[PBEsol] Ti6IrCu [I4/mmm]: ΔHf = -0.30 eV/atom
[HSE06] Ni3Pt5Si4 [I-42m], ordering with I-42m symmetry, 42% of pairs unlike (remark: doubtful: it includes the strain energy of another functional's geometry): ΔHf = -0.68 eV/atom
[r2SCAN] LaCu3O4 [Pm-3n]: ΔHf = -1.57 eV/atom
[PBEsol] Hf3Ti5Zn2 [Amm2]: ΔHf = -0.06 eV/atom
[MACE-MPA-0 (machine-learned potential)] Nb2PbO6 [C2/c]: ΔHf = -2.46 eV/atom
[PBEsol] Sc6PtAl2 [P-62m]: ΔHf = -0.50 eV/atom
[HSE06] In3AlN3Sb [P3m1] (remark: doubtful: it includes the strain energy of another functional's geometry): ΔHf = -0.19 eV/atom
[rev-vdW-DF2] TiSnS2Se2 [P-3m1]: ΔHf = -0.83 eV/atom
[PET-MAD-S 1.6 (machine-learned potential)] CSi2 [P3m1]: ΔHf = 0.21 eV/atom
[r2SCAN+rVV10] W3Sn [Pm-3n]: ΔHf = 0.36 eV/atom
[PBEsol] Bi3Sb2S2 [C2/m]: ΔHf = -0.08 eV/atom
[vdW-DF] laitakarite (Bi4Se3) [R-3m]: ΔHf = -0.31 eV/atom
[r2SCAN] BaSn [P4/mmm]: ΔHf = -0.66 eV/atom
[LDA] Mg4Ni3In [P4/mmm] (remark: doubtful: it includes the strain energy of another functional's geometry): ΔHf = -0.12 eV/atom
[PBEsol] Y4Pt4GaSn [P4/mnc]: ΔHf = -1.08 eV/atom
[PBEsol] Hf2ZnO [Cmcm]: ΔHf = -1.31 eV/atom
[r2SCAN] CuIn3P2Te2 [P-4m2]: ΔHf = -0.36 eV/atom
[r2SCAN-L] BaCa2Pb [Cmcm] (remark: doubtful: it includes the strain energy of another functional's geometry): ΔHf = -0.45 eV/atom
[AM05] Zn5In2Se8 [I-4m2] (remark: doubtful: it includes the strain energy of another functional's geometry): ΔHf = -0.58 eV/atom
[PBEsol] Ru2PdSi2 [P4/mbm]: ΔHf = -0.55 eV/atom
[mBEEF] Mg4Co2NiZn [R-3m] (remark: doubtful: it includes the strain energy of another functional's geometry): ΔHf = -0.07 eV/atom
[r2SCAN] SrMnZnAs [P4/nmm] (remark: doubtful: it includes the strain energy of another functional's geometry): ΔHf = -0.42 eV/atom
[HSE06] Ga3PAs2 [C2/c] (remark: doubtful: it includes the strain energy of another functional's geometry): ΔHf = -0.02 eV/atom
[PBEsol] Cd2CuHgTe4 [Pmm2]: ΔHf = -0.19 eV/atom
[PBEsol] Hf3Zr3PtNi [R3]: ΔHf = -0.31 eV/atom
[r2SCAN+D3(BJ)-ATM+SOC] NbSn4S6Se4 [P3m1]: ΔHf = -0.61 eV/atom
[r2SCAN+rVV10] SnSi4O9 [C2]: ΔHf = -2.73 eV/atom
[r2SCAN] InAl7As8 [Pmm2]: ΔHf = -0.59 eV/atom
[OFR2] La2NiCu [P21/m] (remark: doubtful: it includes the strain energy of another functional's geometry): ΔHf = -0.24 eV/atom
[PET-OMAD-S (machine-learned potential)] BaYPt4 [F-43m]: ΔHf = -0.82 eV/atom
[RPA@r2SCAN] Pt2Si3 [P-3m1]: ΔHf = -0.23 eV/atom
[OFR2] Y4LuP5 [I4/m]: ΔHf = -1.76 eV/atom